First-principles data

(101) surface of α-cristobalite SiO2 with 4.9 Q³ silanols/nm², band of the O-H stretch of weakly hydrogen-bonded OH bonded to Si (the lower in wavenumber of 2 such; one mode per cell) at the reacting site before the step Hf-O-H* + TiCl4 → Hf-O-TiCl3* + HCl (earlier: HfCl4 binds at O-H and loses Cl as HCl, then H2O replaces the grafted group's Cl with OH, releasing HCl (three times)), 1.6 nm² cell by r²SCAN+rVV10 (remark: such values missed their lab check in r2SCAN+rVV10; rough for a hydrogen-bonded group) → band position with Morse anharmonic correction 3484 cm⁻¹